AgMg2Rh (space group Fm-3m) by DFT-r2SCAN => average Bader charge of Mg 1.58 e, average Bader charge of Rh -1.93 e, average Bader charge of Ag -1.22 e
Mn2GaSe4 (space group Fd-3m) by DFT-r2SCAN => average Bader charge of Mn 1.21 e, average Bader charge of Ga 1.08 e, average Bader charge of Se -0.88 e
C20H13I (space group R-3) by r²SCAN+rVV10 => average Bader charge of C -0.03 e, average Bader charge of H 0.05 e, average Bader charge of I 0.05 e
Ba4NTe (space group C2/c) by r²SCAN+rVV10 => average Bader charge of Ba 0.84 e, average Bader charge of N -1.84 e, average Bader charge of Te -1.51 e
Co2RhIr2 (space group Cmmm) by DFT-r2SCAN => average Bader charge of Co 0.40 e, average Bader charge of Rh 0.00 e, average Bader charge of Ir -0.40 e
C2SbSiZr4 (space group P-6m2) by DFT-r2SCAN => average Bader charge of Zr 1.66 e, average Bader charge of Si -1.25 e, average Bader charge of C -2.17 e, average Bader charge of Sb -1.06 e
Mo8Ta3W (space group Immm) by DFT-r2SCAN => average Bader charge of Ta 0.62 e, average Bader charge of W -0.26 e, average Bader charge of Mo -0.20 e
AlBr2CuI2 (space group C2) by r²SCAN+rVV10 => average Bader charge of Cu 0.46 e, average Bader charge of Al 2.27 e, average Bader charge of I -0.62 e, average Bader charge of Br -0.74 e
B4Co4Nd (space group P42/n) by DFT-r2SCAN => average Bader charge of Nd 1.65 e, average Bader charge of Co -0.01 e, average Bader charge of B -0.41 e
Ba14PdSr (space group Amm2) by DFT-r2SCAN => average Bader charge of Ba 0.18 e, average Bader charge of Sr -0.65 e, average Bader charge of Pd -1.85 e
K3NbO(PO4)2 (space group P21/c) by DFT-r2SCAN => average Bader charge of K 0.88 e, average Bader charge of Nb 2.89 e, average Bader charge of P 3.86 e, average Bader charge of O -1.47 e
Li2Ni3O8Rh (space group C2/m) by r²SCAN+U => average Bader charge of Li 0.90 e, average Bader charge of Ni 1.48 e, average Bader charge of Rh 1.61 e, average Bader charge of O -0.98 e
Y4Cu7O16 (space group P-1) by DFT-r2SCAN => average Bader charge of Y 2.26 e, average Bader charge of Cu 1.24 e, average Bader charge of O -1.11 e
Al (space group P4132) by DFT-r2SCAN => average Bader charge of Al 0.00 e
C14H14CdN4O4 (space group Iba2) by r²SCAN+rVV10 => average Bader charge of Cd 1.35 e, average Bader charge of C 0.24 e, average Bader charge of O -1.00 e, average Bader charge of N -1.00 e, average Bader charge of H 0.23 e
O8PuRhSc2 (space group Cmmm) by r²SCAN+U => average Bader charge of Sc 2.13 e, average Bader charge of Rh 1.74 e, average Bader charge of Pu 2.69 e, average Bader charge of O -1.09 e
CaSeO3 (space group P21/c) by r²SCAN+rVV10 => average Bader charge of Ca 1.64 e, average Bader charge of Se 2.06 e, average Bader charge of O -1.23 e
Ca8N4Pd (space group F-43m) by DFT-r2SCAN => average Bader charge of Ca 1.35 e, average Bader charge of Pd -1.75 e, average Bader charge of N -2.07 e
SrPd2GeSb (space group P4/nmm) by DFT-r2SCAN => average Bader charge of Sr 1.42 e, average Bader charge of Pd -0.66 e, average Bader charge of Ge 0.00 e, average Bader charge of Sb -0.11 e
Cl7KMo2O2 (space group C2/c) by r²SCAN+U+rVV10 => average Bader charge of K 0.88 e, average Bader charge of Mo 2.26 e, average Bader charge of O -0.75 e, average Bader charge of Cl -0.56 e
NiO6U2 (space group P321) by r²SCAN+U => average Bader charge of Ni 1.36 e, average Bader charge of U 2.89 e, average Bader charge of O -1.19 e
C8H4O4Zn (space group P21/c) by r²SCAN+rVV10 => average Bader charge of Zn 1.42 e, average Bader charge of H 0.07 e, average Bader charge of C 0.41 e, average Bader charge of O -1.26 e
Cu4LaZn (space group F-43m) by DFT-r2SCAN => average Bader charge of La 1.36 e, average Bader charge of Cu -0.31 e, average Bader charge of Zn -0.10 e
Cs2Na3TlI6 (space group C2/m) by r²SCAN+rVV10 => average Bader charge of Cs 0.79 e, average Bader charge of Na 0.87 e, average Bader charge of Tl 0.60 e, average Bader charge of I -0.80 e